First-principles data

Task: estimate the DFT-HSE06 result for an As dangling bond backed by one each of Al, Ga and In, with an S atom added, near the interface of Al$_2$O$_3$ on As-terminated In$_{0.5}$Ga$_{0.5}$As(001) (interface 2: In$_{0.5}$Ga$_{0.5}$As(001)/Al$_2$O$_3$, lower In$_{0.5}$Ga$_{0.5}$As face, As termination, 0.8 Å into In$_{0.5}$Ga$_{0.5}$As) (remark: one site in one model; the site was built around H, so may be tight; a lower structure may be missing; the passivant also bonds to other atoms; a nearby site is lower; a lower state of another sort isn't counted; not checked against measurements).
Answer: E$_b$(S) at constant q = -1 (vs. free S atom, E$_b$ > 0 means bound) 3.59 eV and binding energy relative to an isolated S atom with the Fermi level at the conduction band minimum of In$_{0.5}$Ga$_{0.5}$As (positive = bound) 3.59 eV

Q: What does PBEsol (partly with r2SCAN force constants) + T-matrix and Boltzmann transport give for $\mathrm{Cr_{Al}}$ in wurtzite AlN (neutral charge state, spin moment 3 μ$_B$, defect density 1×10²⁰ cm⁻³) (remark: the same calculation in r2SCAN missed its lab check; leaves out scattering by the defect's spin or reorientation; from a small supercell, whose images affect the defect strongly; the force constants are rough; sensitive to a small gap between the defect's levels)?
A: The lattice thermal conductivity perpendicular to the c axis at 300 K is 115 W/m·K and the phonon thermal conductivity parallel to the c-axis at T = 300 K is 126 W/m·K.

Task: estimate the DD-r2SCAN result for $\mathrm{H_{i}}$ in sphalerite (ZnS) (N↑ − N↓ equivalent to 1 μB at q = 0 and 0 μB at q = -1) (remark: one charge is never the lowest (negative U); from an extrapolated curve; such barriers missed their lab check, and real ones can be far lower).
Answer: classical hole trapping barrier from configuration-coordinate potential energy curves, defect charge -1 before capture 0.77 eV

Q: What does HSE06 ΔSCF give for a Ga atom (bonded to 4 O at 1.80 to 1.92 Å; 4.8 Å from the defect's centre; 3.7 Å into the amorphous InGaZnO4 from the interface) at an O vacancy with added N (charge +5; 0.5 Å into the amorphous InGaZnO4 from the interface) in a stack of amorphous InGaZnO$_4$ capped with amorphous SiO$_2$ (remark: atoms' shifts narrowly missed their lab check; one small model of the interface; includes a wider rearrangement of the stack; an unsure alignment; atoms move off their sites; the passivant doesn't stay bonded at the defect)?
A: The Ga 2p core-level shift relative to the same atom in the defect-free structure is 0.63 eV.